## wurtzite AlN with 4.17% Mg and 2.08% V on the cation sublattice, fully relaxed Al45Mg2VN48 supercell, one special quasi-random structure
r²SCAN+rVV10 results
remark: this method missed its lab check
high-frequency relative permittivity ε∞ perpendicular to c: 4.38
optical dielectric constant along the c-axis: 4.62

## Al adatom on Al-terminated D019 Al3Y(10-11), non-reconstructed surface, lowest-γ termination
r2SCAN results
remark: this method missed its lab check on pure metals' adatoms; this ideal face wouldn't be stable in equilibrium
hopping barrier along [010]: 0.85 eV
migration energy perpendicular to [010]: 0.85 eV

## anatase TiO2 with 1 Ga for Ti and 1 Sb for Ti in 8 formula units, lowest arrangement found, stress-free, space group P-42m, the ideal anatase cell's axes a ≤ b
LDA results
remark: not checked against measurements
cell parameter a: 3.744 Å
unit cell parameter b: 3.744 Å
cell parameter along the c axis: 9.687 Å
volume per f.u.: 33.95 Å^3

## S in place of one Ni atom 0.7 Å below the Ni-terminated δ-Ni2Si(100) surface, axes b < a < c, S relaxes off the site
BEEF-vdW on rescaled rev-vdW-DF2 geometries results
remark: the same calculation in rev-vdW-DF2 missed its lab check on pure metals; the clean slab may be magnetic; run without spin, though it may be magnetic; metastable, as the impurity lies lower away from the site
reaction energy for replacing one Ni with S, consuming H2S(g) and forming H2(g) and ferromagnetic Ni(s): 0.03 eV

## wurtzite GaN with 16.7% Mg and 16.7% Hf on the cation sublattice, zero stress, one Ga32Mg8Hf8N48 SQS supercell, coherent switching path through the planar layered-hexagonal structure
HSE06 on r²SCAN+rVV10 geometries results
remark: not checked against measurements
energy barrier for polarization reversal: 235.8 meV per formula unit

## SiO2 on Si(110) (model 2), Si dangling bond (backed by three Si, a centre of the Pb family) near the interface, 2.2 Å into the Si from interface 2
HSE06 results
remark: one site in one model
spin-only total magnetic moment of the supercell, charge state -1: 0.00 μ_B
Si–Si bond length, the shortest bond of the Si atom, in charge state -1: 2.298 Å
q_IAO(Si), charge state -1: -0.28 e

## the reaction BH3* → BH2* + H* on Ru(0001) precovered with 11.8 F per nm², 1.02 nm² cell
rev-vdW-DF2 results
remark: this method missed its lab check on clean surfaces' barriers; the barrier may be too high, as the path starts above the reactants' lowest state
activation energy from the adsorbed reactant: 1.15 eV
reverse activation energy relative to the separately adsorbed products: 0.67 eV
ΔEa,app (covered − clean), with gas-phase reference states: 2.44 eV

## dissociation of adsorbed AlHCl2 into adsorbed AlHCl and Cl on Cu(111)
optB88-vdW//rev-vdW-DF2 results
remark: this method puts whole depositions too far uphill
ΔE of reaction with adsorbates at infinite separation: 0.35 eV

## gaseous GaMe2Et
PBE0-D3(BJ) results
d_min(Ga-C), central atom to ligand: 1.966 Å
maximum Ga-C distance between the central atom and its ligands: 1.971 Å
IAO atomic charge at the Ga center: 0.93 e
q(Ga) of the central atom from Bader analysis: 1.31 e

## α-cristobalite SiO2(101) slab with single (Q3) silanols at a coverage of 4.9 nm⁻², O atom (in C2H6O2Si; bonded to C and Si; accepting an H bond from O; one of 2 alike) of the adsorbed product of the step O-Si(nPr)(OMe)2* + H → O-Si(OMe)2* + C3H8 (earlier: Si(nPr)(OMe)3 binds at O-H and loses OMe as MeOH), coverage = 0.61/nm2
PBEsol ΔSCF on r²SCAN+rVV10 geometries results
remark: its lab check passed, but had no case like this; the product may have lower forms
BE(O 1s) relative to E_vac of the surface prior to adsorption (single-line experimental calibration): 538.55 eV
O 1s core-level shift with respect to the substrate line: 0.61 eV

## 2H-MoSe2, substitutional gallium impurity at the molybdenum site
r²SCAN+rVV10 with HSE06 band edges results
remark: this method missed its lab check on levels
ZPL energy for electron capture by the 0 charge state: 0.86 eV
lattice relaxation energy for electron capture by the 0 charge state: 0.08 eV
full width at half maximum of the emission band at room temperature for electron capture at charge 0: 0.15 eV

## amorphous InGaZnO4, O atom (bonded to 2 Ga and 1 Zn; 2.80 Å from the defect) at an O vacancy holding one H (charge -1; as H on metal; the missing O was bonded to 1 Ga and 2 Zn; nearest metals Ga at 1.8 Å, Zn at 2.1 Å, In at 2.5 Å, Zn at 3.0 Å and Zn at 3.4 Å)
HSE06 on r²SCAN geometries results
remark: such values missed their lab check; a learned potential made the glass; metals trap two of the electrons, and in HSE06 such forms are almost never as stable as charge +1; includes a lasting rearrangement of the glass; the sign means little, as η is near 1
NQCC C_Q for ¹⁷O: 3.62 MHz